- reaction Ir(C2H4)2(acac)* → Ir(CH3C(O)CC(CH3)O)(C2H4)2* + H* on Ir(111) precovered with 2.5 acac per nm², 1.61 nm² cell, acac: acetylacetonate: harmonic transition-state theory on optB88-vdW//rev-vdW-DF2 (remark: the same calculation in rev-vdW-DF2 missed its lab check on clean surfaces' barriers; the barrier may be far too high, as the path may not begin at the reactant's lowest pose; may be too fast, as any rise to the separated fragments isn't counted) log10 of the forward rate constant in s⁻¹ at 200 °C -4.8, log10 of the forward rate constant in s⁻¹ at 300 °C -2.4, log10 of the forward rate constant in s⁻¹ at 400 °C -0.7
- clean AlSb (110), reaction PH3(g) → PH2* + H* (dissociative adsorption; PH2 goes to the Al atom and H to the Sb atom) at two bonded surface atoms (bare Al and bare Sb), in-plane supercell area 1.61 nm²: transition-state theory on HSE06-D3(BJ)//r2SCAN+rVV10 (remark: r2SCAN+rVV10 missed its lab check on barriers) log10 r (r in s⁻¹ per free site), from the gas phase at 1 Torr and 400 °C 0.5, log10 r (r in s⁻¹ per free site), from the gas phase at 1 Torr and 550 °C 0.9, log10 r (r in s⁻¹ per free site), from the gas phase at 1 Torr and 700 °C 1.3, log k (base 10, s⁻¹) referenced to the adsorbed state, T = 400 °C 2.6, log k (base 10, s⁻¹) referenced to the adsorbed state, T = 550 °C 4.5, log k (base 10, s⁻¹) referenced to the adsorbed state, T = 700 °C 5.8
- unsupported 8-cation-layer (101) slab cleaved from ferroelectric o-Hf0.5Zr0.5O2 (Pca21), polar c axis, alternating Hf/Zr planes, 1 × (O → 2 Cl) per 37 Å² surface cell on each side: r2SCAN+rVV10 (remark: not checked against measurements; it may have no barrier to the lower form; only metastable) interplanar spacing of cation planes 1 and 2, indexed from the surface the polarization points toward 1.614 Å, interplanar spacing of cation planes 2 and 3, indexed from the surface the polarization points toward 1.886 Å, interplanar spacing of cation planes 3 and 4, indexed from the surface the polarization points toward 1.871 Å, interplanar spacing of cation planes 4 and 5, indexed from the surface the polarization points toward 1.839 Å, interplanar spacing of cation planes 5 and 6, indexed from the surface the polarization points toward 1.805 Å, interplanar spacing of cation planes 6 and 7, indexed from the surface the polarization points toward 1.927 Å
- amorphous MgAl2O4, one Kr atom, at one cell's bottleneck, in a ring of 4 Al, 2 Mg and 6 O atoms, centred 1.55 Å from the nearest atom of the undisturbed glass, closest contact Kr to Al 2.59 Å: PBE0-D3(BJ) on r2SCAN+rVV10 geometries (remark: not checked against measurements; a learned potential made the glass; bonds of the glass change; a lower path may be missing) ETS − E_gas for permeation (TS: highest point of the easiest path through the glass, gas: free-gas reference state) 5.04 eV, migration barrier from the lowest-energy site to the highest saddle point on the most favorable path through the glass 4.12 eV
- antipolar orthorhombic (Pbca) ZrO2 with La on 6.25% of the cation sites and compensating vacancies on 1.56% of the O sites, clamped to the polar phase's (111) plane at -2% biaxial strain, in its own lowest orientation, one quasi-random Zr30La2O63 cell: r2SCAN+rVV10 mean Bader net atomic charge on lanthanum 2.13 e, mean Bader net atomic charge on zirconium 2.68 e, mean Bader net atomic charge on oxygen -1.34 e
- the reaction Hf(NH2)CpCl* → Hf(NH2)(Cp)* + Cl* on Hf/N-terminated HfN(100): RPBE//rev-vdW-DF2 (remark: this method puts whole depositions too far uphill) reaction energy at infinite separation of the adsorbed species -0.06 eV
- amorphous Al2O3 with 7.2 F atoms/nm², O atom (bonded to C) of intact adsorbed CO2, adsorbed at a surface density of 0.90 × 10¹⁴ per cm²: r2SCAN on r2SCAN+rVV10 geometries (remark: one small patch, and a learned potential made the glass; the surface is metastable, as it has a lower form) Bader charge on O in the ground state -1.04 e
- am-Ga2O3, Ga atom (bonded to 5 O; 2.99 Å from the defect) at an O vacancy with one H 2.9 Å away (charge -1; as H on metal; the missing O was bonded to 3 Ga; the metals nearest to the vacant site are Ga at 1.3 Å, Ga at 1.6 Å, Ga at 2.6 Å, Ga at 3.5 Å and Ga at 3.5 Å): LAK on r2SCAN geometries (remark: such values missed their lab check; a learned potential made the glass; metals trap two of the electrons) C_Q(⁷¹Ga) 36.2 MHz
- In-Ga-O in the amorphous phase (In:Ga at. ratio 1:1), In atom (bonded to 5 O at 2.08 to 2.33 Å), defect-free, melt-quenched sample 6: HSE06 on r2SCAN geometries (remark: such values missed their lab check, which had only other elements; a learned potential made the glass) quadrupole coupling constant C_Q of ¹¹⁵In -191 MHz
- metathesis reaction Rh(CH2CHCH2)3 + GeH4 → RhH(CH2CHCH2)2 + GeH3CH2CHCH2 in the gas phase: PW6B95-D3(BJ)//ωB97X-D3(BJ) (remark: not checked against measurements; part of the path wasn't followed, so the barrier may be higher) activation enthalpy at 298 K relative to the separated reactants on the singlet surface 91.6 kJ/mol
- ZnInGaO4 (indium gallium zinc oxide) in R3m, cerium-for-zinc substitution (CeZn), ordered structure, +2 charge state: r2SCAN + T-matrix (remark: not checked against measurements; the defect's scattering is probably a little low; a charged defect's resonance can depend on the cell's size; the real, disordered material conducts heat much less well) lowest frequency of resonant phonon scattering, identified from phase shifts, sharp or broad 1.8 THz
- zinc-blende indium phosphide, beryllium-for-indium substitution next to a phosphorus-on-indium antisite (BeIn–PIn), Cs-symmetric defect, net charge +1: r2SCAN (remark: further local modes may be missing; the cell may be too small) mean Be–P distance over 3 neighbors of the defect Be atom in a 64-site cell with one k-point 2.239 Å, ⟨d(P–P)⟩ over 4 P neighbors of the defect P (64-site cell, single k-point) 2.273 Å, total magnetic moment (spin contribution) 0 μ_B
- monoclinic hafnium oxide in P21/c, calcium-for-hafnium substitution next to a niobium-for-hafnium substitution (CaHf–NbHf), charge -2, spin 1/2, about C1 symmetry, nucleus: O with 1 Hf at 1.98 Å, 1 Nb at 1.99 Å and 1 Ca at 2.33 Å, 1.99 Å from the atom with the most spin: r2SCAN on HSE06 geometries (remark: in a test radical the isotropic part was over 25% off the all-electron value) isotropic ¹⁷O hyperfine constant A_iso -0.51 MHz, A_dip(¹⁷O) (A∥ = A_iso + 2A_dip) -4.86 MHz
- BiSbTe3 in P2/m, O on Te's site, an ordered alloy, on the 2n site with 1 Sb + 2 Bi neighbours at a mean 3.04 Å, in the growth that favours it most, with chemical potentials relative to the elements of -2.2 eV for O and 0 eV for Te: r2SCAN+rVV10 with HSE06 band edges (remark: an unsure finite-size correction; a lower state may be missing; the defect may not keep this charge in a larger cell; not checked against measurements) defect formation energy at the valence band maximum (q = -2) 2.79 eV
- alpha-quartz SiO2 in P3221, P on Si's site next to Sn on Si's site, net spin 1 μB at charge 0 and 0 μB at charge -1, in a metastable form at charge -1: r2SCAN (remark: such energies were too low in their lab check) vertical optical emission energy, conduction band to defect, charge 0 before capture 0.73 eV, E_abs for electron photoemission to the conduction band from q = -1 (vertical) 3.66 eV, vertical photoluminescence energy for hole capture at charge -1 2.94 eV, vertical photoionization energy for hole emission from charge state 0 5.87 eV
- the reaction cyclo[CCCHCHCH]* → CCHCHCHC* on Al-terminated D023-ZrAl3(110): rev-vdW-DF2 (remark: this method missed its lab check) energy barrier for the surface reaction from the adsorbed initial state 0.98 eV
- silver interstitial in amorphous Si4O5N2, -1 charge state, Fermi level at the middle of the gap, averaged over supercells using the most stable site in each: r2SCAN+rVV10 on r2SCAN geometries (remark: not checked against measurements; a learned potential made the glass) solution energy relative to bulk Ag 2.14 eV, formation energy with μ_Ag set to the energy of an isolated Ag atom -1.03 eV
- H-transfer step from adsorbed CH2CHCHCH2 to the Rh(100) surface, CH2CHCHCH2* → CH2CHCHCH* + H*: harmonic transition-state theory on rev-vdW-DF2 (remark: this method missed its lab check on barriers) log10 of the forward rate constant in s⁻¹ at 200 °C 8.5, log10 of the forward rate constant in s⁻¹ at 300 °C 9.3, log10 of the forward rate constant in s⁻¹ at 400 °C 9.8, log10 kb (s⁻¹ per site, unit coverages) at 300 °C 8.3, log10 of the fraction of gas-phase collisions with the surface that lead to reaction at 300 °C 0.0
- Hf0.5Zr0.5O2:Lu (Pca2₁, 6.25% cation-site substitution, 1.56% of O sites vacant for charge balance), -2% biaxial strain relative to the polar phase's (111) plane, lowest-energy orientation for this phase, one Hf15Zr15Lu2O63 SQS cell: r2SCAN (remark: not checked against measurements) smallest of the three pseudocubic lattice parameters 5.039 Å, pseudocubic lattice parameter bpc, with apc ≤ bpc ≤ cpc 5.070 Å, long-axis lattice parameter of the pseudocubic cell 5.220 Å
- amorphous In-Ga oxide (In:Ga = 1:2), O atom (neighbours Ga at 1.86 Å (which has 5 O), Ga at 1.93 Å (5 O), In at 2.44 Å (6 O); 2.87 Å from the defect) at an O vacancy (charge +2; the missing O was bonded to 1 In and 2 Ga; nearest metals Ga at 2.1 Å, Ga at 2.4 Å, Ga at 2.8 Å, In at 3.2 Å and Ga at 3.4 Å): r2SCAN with a full core hole (remark: such values missed their lab check; a learned potential made the glass; includes a lasting rearrangement of the glass) shift in the O K-edge absorption threshold with respect to the same atom without the defect -0.66 eV, E_centroid(with defect) − E_centroid(without defect) for the same atom's O K-edge absorption -0.15 eV
- amorphous Ga-Zn oxide (Ga:Zn = 1:1), O atom (bonded to 2 Ga and 1 Zn at 1.81 to 1.94 Å), defect-free, quenched sample 8: HSE06 on r2SCAN geometries (remark: such values missed their lab check; a learned potential made the glass) C_Q(¹⁷O) 4.53 MHz
- NiSi (nickel monosilicide) in Pnma, carbon-oxygen complex with each atom occupying its own nickel vacancy in an off-centre position, MnP-type, 96 sites, relaxed pair distance 2.59 Å, unrelaxed site spacing 3.85 Å, sharing 2 host nearest neighbours, C neighbours 4 Si + 1 Ni, O neighbours 3 Si: r2SCAN shortest oxygen-silicon distance 1.74 Å, off-center displacement of O 1.20 Å
- oxygen vacancy near the a-HfO2/a-SiO2 interface, 5.6 Å into the amorphous HfO2 from interface 2, total charge +1, reaction: H in the O vacancy → the vacancy + H on a nearby anion: r2SCAN (remark: one path at one site in one model; not checked against measurements) Ea,fwd 3.15 eV
- HCl* → Cl* + H* on Si-terminated NbSi2(10-12) with 13.7 F/nm² precoverage, slab cell with a surface area of 1.53 nm²: optB88-vdW//rev-vdW-DF2 (remark: the same calculation in rev-vdW-DF2 missed its lab check on clean surfaces' barriers; the surface itself rearranges; the layer rearranges into a higher form than its reference, and a lower one may exist; may include a further rebuilding of the surface; the clean surface was searched harder than the layer; the clean surface's value is doubtful) difference in gas-referenced transition-state energy between the covered and clean surfaces (covered − clean) 0.22 eV